We ran DFT (r2SCAN) on BaAg2AlS4 [I222] (remark: doubtful) and found that its electron-phonon coupling constant λ is 0.920 and its electrons' mean free path at 300 K is 2.344 nm.

We ran DFT (r2SCAN) on Ga3AlN3As [P3m1, trigonal] (+3.6% shear strain between [1-100] and [11-20]) (remark: doubtful) and found that its energy relative to the unstrained cell is 3.583 meV/atom.

When BSi2P [I-42d, tetragonal] (at 2 GPa) is calculated with DFT (r2SCAN) (remark: without LO-TO splitting), the top optical phonon is 779 cm⁻¹.

When CaCu2Si [P63/mmc] is calculated with DFT (PBEsol), the energy of formation is -0.34 eV per atom.

We ran LDA (VWN) on MgMnPt2 [Pmmm] (at 3 GPa) and found that its net moment is 0.00 μB per atom.

We ran DFT (LDA) on Ir4N [Pm-3m, cubic] and found that its density of states within about 0.2 eV of the Fermi level is 1.432 states/eV per atom.

When Zn3Ir [I4/mmm, tetragonal] is calculated with WC, the density of states within about 0.2 eV of the Fermi level is 0.319 states/eV per atom and the mean Fermi velocity is 6.587 10⁵ m/s.

We ran DFT (PBEsol) on MnNi4 [I4/m, tetragonal] and found that its net moment is 1.11 μB per atom. Experimentally, Ni0.8Mn0.2 (alloy) has a saturation moment per atom of 0.43 μB (96 K, at elevated temperature, not extrapolated to 0 K, magnetization).

We ran DFT (LDA) on Sb2Se2BrCl [Cm, monoclinic] and found that its hole mass (harmonic mean over directions) is 0.560 m_e, its highest zone-centre vibration of the computed cell is 232.8 cm⁻¹ and its energy of mixing from SbSeCl and SbSeBr in the P63mc structure is 1.927 meV/atom.

When Cu2TeBr6 [R-3, rhombohedral] (-2.4% uniaxial strain along [1-100]) is calculated with r²SCAN+D3(BJ), the energy relative to the unstrained cell is 1.773 meV/atom and the uniaxial stress, positive in tension is -0.869 GPa.

When BaPt4O8 [R-3m, rhombohedral] is calculated with DFT (r2SCAN), the volume is 16.2 Å³ per atom.

We ran DFT (PBEsol) on MgLa2Hg3 [P4/mmm, tetragonal] and found that its volume is 25.1 Å³ per atom.

When Ag2HgGeSe4 [I-42m, tetragonal] is calculated with optB88-vdW, the density of states within about 0.2 eV of the Fermi level is 0.166 states/eV per atom.

We ran hybrid DFT (HSE06) on Li4In3Ga [P4/mmm] (remark: doubtful) and found that its density of states within about 0.2 eV of the Fermi level is 0.249 states/eV per atom.

When InAl2P3 [Imm2] (at 3 GPa) is calculated with DFT (r2SCAN), the lowest optical phonon at the zone centre (negative if imaginary) is 92.99 cm⁻¹, the mean lattice thermal conductivity at 300 K is 35.76 W/(m K) and the mean lattice thermal conductivity at 300 K with a single isotope of each element is 35.84 W/(m K).

When Bi2OS2 [Cmc21] is calculated with PET-OMat-S (machine-learned potential), the volume is 23.0 Å³ per atom.